DFT results

| Compound | Space group | System | Functional | Atomic volume [Å^3/atom] |
|---|---|---|---|---|
| KCuCl2 | I-42d, no. 122 | (001) plane strained biaxially by -0.75% | CHGNet 0.3.0 (machine-learned potential) | 24.7 |